Computed values

Q: What does r2SCAN+U+rVV10 give for CoF4O2 [P-1]?
A: The d ln M/d ln V is 0.15 and the bulk modulus of elasticity is 11.6 GPa.